Calculated properties

Compound & Symmetry & Case & Functional & Remark & Lowest Γ-point phonon frequency excluding acoustic modes (imaginary reported as negative) [cm⁻¹] \\
\hline
Ge2Au2Te5 & P-3m1 & - & rVV10 & - & -43.53 \\
rhombohedral LaSbAl$_{2}$O$_{6}$ & R32 & - & SevenNet-0+D3(BJ) (machine-learned potential) & - & -182.9 \\
wurtzite CdTe & P63mc & - & PBE & - & 23.77 \\
SnSiC2 & P-4m2 & - & PBE & - & 237.5 \\
CoCuAl & P3m1 & - & EAM (force field) & doubtful: it relaxed to a cell whose proportions differ from the given one's by over 8% & 88.89 \\
monoclinic Cu$_{2}$AgPt & P2/m & - & SevenNet-0 (machine-learned potential) & - & 16.05 \\
beta-trisilicon tetranitride & P6$_{3}$/m & -2% [1$\bar{1}$00] uniaxial strain & PBE & - & 169.6 \\
orthorhombic ordered Sn$_{0.25}$Si$_{0.75}$C & Amm2 & +0.8% [100] uniaxial strain & SevenNet-l3i5 (machine-learned potential) & - & 151.6 \\